DFT results

| formula | symmetry | system | method | mean density of states in a window of roughly ±0.2 eV centred on E_F [states/eV per atom] |
|---|---|---|---|---|
| Mg2Pd4AuBi | R-3m | (11-20) surface, 9.1 Å film | HSE06 hybrid DFT | 0.305 |